IrNiSe4 (C2/m), nanosheet, 2 monolayers | r2SCAN+rVV10 | vacuum work function 5.55 eV
FeZn2 (I4_1/amd), (001) surface plane, 16.3 Å slab | r²SCAN | theoretical band gap 0.00 eV
Pt2Co2SiGe (P4mm) | AM05 | electronic density of states near the Fermi level (within about 0.4 eV) 0.978 states/eV per atom | electron spin polarization in an energy window around E_F -27.14 % | maximum atom-resolved spin moment 0.352 μB
Cu2CdSiSe4 (I-42m), Sb substituting for Se, 1 in 16 | TASK | theoretical maximum bandgap in the neighbourhood of the Fermi energy 0.972 eV | theoretical E_LUMO − E_HOMO 0.000 eV
RuRhZnSn (F-43m) | PET-OMAD-S (machine-learned potential) | min. optical phonon freq. at Γ (imag. as negative) 177.3 cm⁻¹
GaBP2 (Cmmm) | r2SCAN-L | conduction-band effective mass 0.24 m_e
CsBi2F7, (100)-cut slab, thickness ≈ 7 Å, indices referred to the ordered cell, Br substituted for the outermost F | HSE | theoretical min. direct gap 4.487 eV
ordered AgCl0.5Br0.5 (I-42d), (110) surface plane, 10.6 Å slab | LDA | E_vac − E_VBM 6.54 eV